Calculated properties

At the r2SCAN+rVV10 level, N2H4 adsorbed on hydroxylated monoclinic HfO2(-111), with 2.3 terminal OH, 2.3 bridging OH and 2.3 H2O per nm² (coverage 0.76 per nm², intact) shows a net atoms-in-molecules (Bader) charge on the adsorbate of 0.08 e and a vacuum energy level shift on adsorption of -0.62 eV.
At the r2SCAN level, H interstitial close to the Ge(001)/Al2O3 interface (2.2 Å into the amorphous Al2O3 from interface 2, the lower (001) face of Ge against Al2O3, bonded to 1 O at charge +1, bonded to 1 O at charge -1, Fermi level at the VBM of Ge, against H2 molecules) (remark: one site in one model; not checked against measurements) shows an E_form(q = +1) of -0.76 eV.
According to PBEsol on HSE06 geometries, the Ga–Cl complex (GaZr–ClO) in monoclinic zirconium oxide (space group P21/c) (charge +1, spin 1/2, on the O site with 3 Zr at a mean 2.09 Å, about C1 symmetry, nucleus: Zr with 7 O at 2.05 to 2.30 Å, 2.05 Å from the atom with the most spin) (remark: this charge is never the stable one; the isotropic part lacks core polarization) has a ⁹¹Zr anisotropic hyperfine coupling constant b (A∥ = a + 2b) of -0.46 MHz.
At the HSE06 level, Os on Sn's site in rutile SnO2 (space group P42/mnm) (net spin 2 μB at charge +2 and 3 μB at charge +1, in a metastable form at charge +2) (remark: such values missed their lab check) shows a reorganization energy in charge state +2, from the optimized geometry of charge state +1 of 0.80 eV, a Huang-Rhys parameter for charge state +2, from the relaxed geometry of charge state +1 of 16, an effective vibrational quantum ħΩ at charge +2 along the generalized coordinate Q between charge states +2 and +1 of 43 meV, a reorganization energy in charge state +1, from the optimized geometry of charge state +2 of 0.88 eV, a Huang-Rhys parameter for charge state +1, from the relaxed geometry of charge state +2 of 17 and an effective vibrational quantum ħΩ at charge +1 along the generalized coordinate Q between charge states +2 and +1 of 44 meV.
At the LAK on r2SCAN geometries level, an O atom (bonded to 3 In; to 3 In and 1 Ga without the defect; 2.81 Å from the defect) at interstitial H (charge -1; as a hydroxyl; nearest metals Ga at 2.5 Å, In at 2.6 Å, In at 2.7 Å, In at 3.0 Å and In at 3.2 Å) in a-In–Ga–Zn–O with cation ratio In:Ga:Zn = 2:3:1 (remark: such values missed their lab check; a learned potential made the glass; it may ionize in a larger cell; metals trap two of the electrons, and in HSE06 such forms are almost never as stable as charge +1) shows a ¹⁷O NMR quadrupolar coupling parameter C_Q of 3.60 MHz.
According to HISS, a P vacancy near the Al2O3/InP(001) (In-terminated) interface (at 8.0 Å into InP off interface 1, the cation-terminated InP (001) upper face bordering Al2O3, with bonds to 4 In) (remark: one site in one model; shallow levels aren't counted) has a stable defect charge at EF − EV = 0, with EV that of InP of 1 e and a q (EF at InP CBM) of -1 e.
According to PBEsol, the Li interstitial (Li_i) in cubic diamond (carbon) (charge-neutral, 1 unpaired spin) (remark: from a small supercell, whose images affect the defect strongly) has a smallest eigenvalue of the on-site force-constant matrix of Li of 22.6 eV/Å², an on-site force constant of Li along the intermediate principal axis of 23.4 eV/Å² and an on-site force constant of Li along the stiffest direction of 33.3 eV/Å².
At the r2SCAN+rVV10//rev-vdW-DF2 level, the reaction CH3OH* → CH2OH* + H* on Ir(111) precovered with 1.9 acac per nm² (1.61 nm² cell, acac: acetylacetonate) (remark: the same calculation in rev-vdW-DF2 missed its lab check on clean surfaces' barriers; any barrier to entering the layer is left out) shows an ETS relative to the gas-phase reactant of -0.30 eV.
According to LDA, antipolar Pbca-ZrO2 with 12.5% of the host cations replaced by scandium and 3.12% of the oxygen sites left vacant to compensate (coherent with the (111) plane of the polar phase at +2% biaxial strain, in its own most stable orientation, one SQS supercell (Zr28Sc4O62)) (remark: not checked against measurements) has an E_rel (reference: monoclinic film) of -21.1 meV per formula unit.
According to PBEsol on HSE06 geometries, a Ga vacancy with added H (charge -2; 1.6 Å into the amorphous InGa3Zn2O8 from the interface; nearest its centre are O at 1.0 Å, Zn at 1.3 Å and H at 1.3 Å) in a stack of all-amorphous Al2O3-on-InGa3Zn2O8 stack (remark: atoms' shifts narrowly missed their lab check; one small model of the interface; includes a wider rearrangement of the stack; atoms move off their sites) has an initial-state O 1s binding energy shift due to the defect, for a single atom 3.4 Å from the defect centre of -0.23 eV, an initial-state Al 2p binding energy shift due to the defect, for a single atom 3.7 Å from the defect centre of -0.96 eV, an initial-state O 1s binding energy shift due to the defect, for a single atom 3.9 Å from the defect centre of -1.71 eV, an initial-state O 1s binding energy shift due to the defect, for a single atom 4.0 Å from the defect centre of -0.13 eV, an initial-state O 1s binding energy shift due to the defect, for a single atom 4.1 Å from the defect centre of -0.13 eV and an initial-state Al 2p binding energy shift due to the defect, for a single atom 4.2 Å from the defect centre of -0.33 eV.
According to rev-vdW-DF2, subsurface interstitial F under the Ru(10-11) surface (1.5 F atoms/nm², most stable site 2.15 to 4.3 Å deep) (remark: this method missed its lab check on pure metals; metastable, as a structure with a displaced host atom lies lower) has a F absorption energy relative to gas-phase HF − ½ H2 (negative = exothermic) of 5.66 eV and an energy referenced to fluorine adsorbed on the surface of 6.26 eV.
According to RPBE//rev-vdW-DF2, bond cleavage in SiH3SiHSiH3* to yield SiH3SiH* and SiH3* on the Si-terminated TiSi(210) slab (bulk cell with b < c < a) (remark: an adsorbate has partly split) has an activation barrier relative to the adsorbed reactant of 0.55 eV.